Computed values

Crystal  Space group  System  Functional  Remark  Result
C6H18N8O6Se2  P-1  -  OFR2  doubtful: it includes the strain energy of another functional's geometry  formation energy from the elements -0.5 eV atom⁻¹
triclinic C8H26Al2N4  P-1  pressure: 3 GPa  GW (G0W0 from PBE)  -  computed band-gap energy 6.0 eV
tetragonal Y2Co3RuGe4  P-4m2  -  PET-OMat-S (machine-learned potential)  -  lowest optical phonon frequency at Γ (imaginary shown as negative) 78.92 cm-1
trigonal CaPdPO6  P312  -  hybrid DFT (HSE06)  -  computed band-gap energy 0.0 eV
tetragonal Ta4Pd  I4/m  pressure: 7.5 GPa  BEEF-vdW  -  V/N 17 Å³/atom
tetragonal Ni6AlSe2  I4mm  keeping the Ni6AlTe2 lattice  vdW-DF  -  density of states within about 0.2 eV of the Fermi energy 0.732 states/eV per atom
tetragonal V7Li  I4/mmm  -  PET-OMAD-S (machine-learned potential)  -  formation energy from the elements 0.2 eV atom⁻¹
orthorhombic CBr4N2S3  Pna21  -  r2SCAN+D3(BJ)  -  largest Br–ligand distance in the first coordination shell 2.677 Å
tetragonal Fe4RhPd2Ni  P4/mmm  -  AM05  -  magnetic moment per atom 1.6 μB per atom
monoclinic KCaPO4  P21/c  -  PET-OMAD-S (machine-learned potential)  -  V/N 17 Å³/atom
rhombohedral In6PAs5  R3  -  GFN1-xTB (tight binding)  -  lowest optical phonon frequency at Γ (imaginary shown as negative) 20.33 cm-1
monoclinic Cd3Be3SSe5  Cm  -  B3LYP  -  computed smallest direct gap 2.844 eV
orthorhombic Bi2SnO5  Cmc21  -  DFT-PBEsol  -  formation energy from the elements -1.4 eV atom⁻¹
orthorhombic Y5TiZn6  Immm  -  PET-MAD-S 1.6 (machine-learned potential)  -  formation energy from the elements -0.3 eV atom⁻¹
tetragonal LiAgGa2Se4  I-4  -  HISS  -  bulk elastic modulus 49 GPa
orthorhombic MnAu5  Cmmm  -  hybrid DFT (HSE06)  -  computed band-gap energy 0.0 eV
trigonal WPtS4  P-3m1  -  rev-vdW-DF2  -  formation energy from the elements -0.5 eV atom⁻¹
tetragonal PtPd2Au  P4/mmm  +1% (001) biaxial strain  rMS-RPBEl  -  computed band-gap energy 0.0 eV
Mg3Sn2ZnO6  P4mm  at 4.5 GPa  HSE06+D3  -  V/N 14 Å³/atom
MnPdO4  P21/c  -  AM05  -  largest local spin magnetic moment μ_spin 2.394 μ_B
L21 Ni2CuSn  -  -3% (111) biaxial strain  DFT (r2SCAN)  -  computed band-gap energy 0.0 eV
rhombohedral CoNiGe2Si2  R3m  -  PET-OMat-S (machine-learned potential)  -  second-order elastic constant C44 41.80 GPa; Voigt-Reuss-Hill Poisson ratio ν_VRH 0.369; v_L (polycrystal) 5.450 km s⁻¹; aggregate shear-wave velocity V_S 2.485 km s⁻¹; Debye characteristic temperature from elastic data 344.8 K
monoclinic Sb3N5  C2/c  -  PBEsol+D3  doubtful: the gap is so narrow that the bands may be crossed or inverted  computed smallest direct gap 0.091 eV
orthorhombic Mo2CoB2  Immm  -  mBEEF  doubtful: it includes the strain energy of another functional's geometry  formation energy from the elements -0.4 eV atom⁻¹